At the PBEsol+D3 level, Ca4Cu3AgTe4F4 in I-42m, no. 121 (remark: doubtful: it includes the strain energy of another functional's geometry) shows a CaCuTeF–CaAgTeF mixing energy (P4/nmm endmembers as reference) of -1.493 meV per atom.

According to r2SCAN meta-GGA, Ca4CuAg3Te4F4 in I-42m has a CaCuTeF–CaAgTeF mixing energy (P4/nmm endmembers as reference) of 12.38 meV per atom.